Within PBE, the (11$\bar{2}$0) trigonal In$_2$AlAs$_3$ surface (#156) (8.5 Å thick) is found to have an average nearest-neighbor distance ⟨d$_{NN}$⟩ of 2.558 Å, a slab thickness between the outermost nuclei of 7.178 Å and a minimum distance between any two atoms of 2.457 Å.

Within r2SCAN, the (0001) A7 antimony surface (7.4 Å thick) is found to have an average nearest-neighbor distance ⟨d$_{NN}$⟩ of 2.930 Å, a slab thickness between the outermost nuclei of 5.400 Å and a minimum distance between any two atoms of 2.930 Å.

Within PBE, the (101) surface plane of tetragonal Sr-122 (SrFe$_2$As$_2$) (#139) (11.3 Å thick) (remark: doubtful) is found to have an average nearest-neighbor distance ⟨d$_{NN}$⟩ of 2.485 Å, a slab thickness between the outermost nuclei of 10.49 Å and a minimum distance between any two atoms of 2.310 Å.

the (110) tetragonal Mg$_2$PtAg surface (#123) (4.4 Å thick) was studied in PBEsol, where its average nearest-neighbor distance ⟨d$_{NN}$⟩ equals 2.715 Å, its slab thickness between the outermost nuclei equals 2.545 Å and its minimum distance between any two atoms equals 2.670 Å.